We ran DFT (LDA) on wurtzite silicon carbide (+4.5% shear, axes [1-100] and [0001]) and found that its energy difference ΔE with respect to the unstrained lattice is 9.945 meV atom⁻¹ and its shear stress is 6.907 GPa.

When 2-manganese tetraphosphide (P-1, #2) ((010) in-plane biaxial strain of +2%) is calculated with DFT (LDA), the energy difference ΔE with respect to the unstrained lattice is 14.12 meV atom⁻¹ and the average in-plane normal stress (+ tensile, − compressive) is 7.808 GPa.